At the PBEsol level, the (110) surface of Ti4VPd3 (space group P4/mmm) (10.2 Å film) shows a work function of 4.14 eV.
According to PBEsol, a (001)-cut slab of NbV2Ga2 intermetallic (t_film ≈ 10 Å, surface ∥ parent {110}_tet) has a work function of 3.62 eV.
According to v2-sregTM, the (110) face of HfZrAg2 intermetallic (space group P4mm) (9.7 Å thick layer) has a work function of 4.28 eV.
According to r2SCAN, a (001)-cut slab of Sr2Pd intermetallic (~10 Å thick) has a work function of 2.37 eV.
At the r2SCAN level, a (11-20)-cut slab of KTl intermetallic (~11 Å thick) shows a work function of 2.49 eV.
At the r2SCAN level, the (110) surface of Mn5ZnGa4 (space group P4/mmm) (7.6 Å film) shows a work function of 4.32 eV.
According to PBEsol, the (110) face of HfTiMoNi intermetallic (space group F-43m) (8.8 Å thick layer) has a work function of 4.41 eV.
According to rev-vdW-DF2, the (11-20) surface of BaPdAgZn (space group R3m) (6.7 Å film) has a work function of 3.36 eV.
According to HSE06, the (100) face of NbNiGe (niobium nickel germanide) (space group Pnma) (12.5 Å thick layer) has a work function of 4.76 eV.
At the v2-sregTM level, a (10-10) film of CrPdP (about 11 Å thick) shows a work function of 4.34 eV.
At the PBEsol+D3 level, the (11-20) face of CsPo (space group P63/mmc) (6.2 Å thick layer) (remark: doubtful) shows a work function of 1.56 eV.
According to r2SCAN, the (10-10) surface of BaCu2In (space group P63/mmc) (11.7 Å film) has a work function of 2.70 eV.
At the HSE06 level, a (11-20) film of Y3C2 (about 7 Å thick, with Lu for the outermost Y) (remark: doubtful: this k-mesh is coarse for a metal) shows a work function of 2.62 eV.
According to r2SCAN, the (001) surface of Pt5Cu6Zn (space group Immm) (5.7 Å film) has a work function of 5.17 eV.
According to HISS, the (110) face of MnNi2Zn intermetallic (space group Fm-3m) (4.0 Å thick layer) (remark: doubtful) has a work function of 3.99 eV.
At the PBEsol level, the (110) surface of Ta2S3 (space group P21/m) (11.4 Å film) shows a work function of 3.50 eV.
At the PBEsol level, the (11-20) face of HfZrB4 (hafnium zirconium boride) (space group P6/mmm) (4.7 Å thick layer) shows a work function of 4.13 eV.
According to HSE06, a (001)-cut slab of NbGe (niobium germanide) (thickness ≈ 10 Å, Mn substituted for the outermost Nb) (remark: doubtful: the result may owe much to the strain of another method's geometry) has a work function of 4.21 eV.
At the HISS level, the (101) surface of Ga2SnBi2 (space group I4/mmm) (3.7 Å film) shows a work function of 4.47 eV.
At the LDA level, the (11-20) face of InAuCuBi intermetallic (space group P3m1) (6.5 Å thick layer) shows a work function of 4.69 eV.
According to HSE06, a (110)-cut slab of Mn2FeGa intermetallic (thickness ≈ 8 Å, Al substituted for the outermost Ga) (remark: doubtful) has a work function of 4.46 eV.
According to rVV10, the (110) face of Hf3Cu intermetallic (space group P4/mmm) (11.0 Å thick layer) has a work function of 4.24 eV.
At the r2SCAN level, a (100)-cut slab of Ti2In5 intermetallic (thickness ≈ 10 Å, Ga substituted for the outermost In) (remark: doubtful) shows a work function of 4.22 eV.
According to rev-vdW-DF2, the (111) face of WMo intermetallic (space group Fd-3m) (14.5 Å thick layer) has a work function of 4.43 eV.
At the HSE06 level, the (110) face of MoPt intermetallic (space group Pmma) (5.8 Å thick layer) shows a work function of 4.53 eV.
According to optB88-vdW, a sheet of PtTa2Se6 (space group C2/m) (2 layers) (remark: doubtful) has a work function of 5.22 eV.
At the PBEsol+SOC level, a (100)-cut slab of CeCu2Si2 (cerium copper silicide) (thickness ≈ 8 Å, Y substituted for the outermost Ce) shows a work function of 4.27 eV.
According to HSE06, the (11-20) face of TiAlSiN (space group P63mc) (7.1 Å thick layer) (remark: doubtful: a label or description may not fit the structure that was computed) has a work function of 3.46 eV.
At the HSE06 level, the (100) face of V5Pd7 intermetallic (space group C2/m) (4.1 Å thick layer) (remark: doubtful: the cells may be in different spin or electronic states, so their differences needn't come from the stated change) shows a work function of 4.13 eV.
According to PBEsol, the (001) surface of Sc3Cu (space group Pnma) (9.0 Å film) has a work function of 3.79 eV.
According to HSE06, the (110) face of TaNbWRu intermetallic (space group F-43m) (9.0 Å thick layer) has a work function of 4.64 eV.
At the HSE06 level, a sheet of CuBi (remark: doubtful) shows a work function of 3.97 eV.